Formula; Symmetry; Method; Volume [Å³ per atom]
Sn2LiKCl6; P1, #1; r2SCAN+rVV10; 28.6
GaIrTiSc; P4mm, #99; r²SCAN; 16.6
CuMgAuO4; Imma; r²SCAN; 13.3
Ni14MnV; P4/mmm, #123; r²SCAN; 10.8
ZrCs2Br4Cl2; C2/m, #12; r2SCAN+rVV10; 33.1
Ni6Tm3Si2; Im-3m, #229; r²SCAN; 14.6
KCo3FeP3O12; Pnnm, #58; r2SCAN+U; 12.4
SnAlRu2; P4/mmm, #123; r²SCAN; 14.8